DFT results

compound	case	method	result
Ni(Me-amd) adsorbed on Ni(111)	Me-amd: N,N'-dimethylacetamidinate	rev-vdW-DF2	shortest Ni-Ni bond length at the adsorbate/surface interface 2.24 Å; minimum bond length from adsorbed-species nitrogen to surface nickel 1.94 Å; largest C-N bond length inside the adsorbate 1.48 Å; C–C bond distance in the adsorbate 1.51 Å; d_Ni–N of the adsorbed species 1.96 Å
Ni(NO)* on Al/Ni-terminated NiAl(110)	-	rev-vdW-DF2	shortest Ni-Ni bond length at the adsorbate/surface interface 2.31 Å; minimum bond length from adsorbed-species nickel to surface aluminum 2.60 Å; d_Ni–N of the adsorbed species 1.65 Å; d_N–O of the adsorbed species 1.17 Å